compound & space group & system & theory & remark & result \\
\hline
Ta2Mo3 & I4/mmm & neutral missing Mo atom (14-fold site), supercell of 25 atoms & hybrid DFT (HSE06) & - & mean density of states in a window of roughly ±0.4 eV centred on EF 0.561 states/eV per atom \\
Ta2W3Mo2 & C2/m & - & HISS & - & mean density of states in a window of roughly ±0.4 eV centred on EF 0.419 states/eV per atom \\
KAg3ClF5 & Pm & - & DFT-PBEsol & - & V/N 17.6 A^3/atom \\
Sc2AgAl2 & P4/mbm & Pt atom occupying an Ag lattice site, 1/6 substitution & DFT-PBEsol & - & substitution energy -1.76 eV \\
SrZn2F6 & P-31m & - & DFT (r2SCAN) & - & average electron effective mass 0.53 mₑ \\
YPdAs & P31m & Al atom occupying an As lattice site (next to 3 Pd and 6 Y), 1/9 substitution & DFT-PBEsol & doubtful & substitution energy 2.22 eV \\
ferroelectric LiTaO3 & R3c & Sc substituting for Ta, 1 in 14 & BLYP & - & net spin magnetic moment per cell 1.999 μ_B; maximum spin magnetic moment on a single atom 0.437 μ_B \\
Fe3Al & Fm-3m & Sb atom occupying an Al lattice site, 1/8 substitution & DFT-PBEsol & - & substitution energy 0.88 eV \\
NaGeP(11-20) slab & P63mc & thickness t = 9.0 Å & hybrid DFT (HSE06) & - & ionization energy 4.00 eV \\
ordered Zr0.5Ti0.5SnS4 & P2/m & - & HSE06+D3(BJ) & doubtful: the average over energy may be far from the value at the Fermi level itself, and can even change the other way & mean density of states in a window of roughly ±0.4 eV centred on EF 0.029 states/eV per atom \\
CuMn2GeO6 & R3 & - & DFT-PBEsol & - & net magnetic moment μ 0.70 μ_B/atom \\
Mg2RuH6(111) slab & Fm-3m & thickness t = 7.6 Å & HSE06+BSE & - & EB of the lowest-lying direct exciton 1.354 eV; lowest bright exciton energy 3.466 eV \\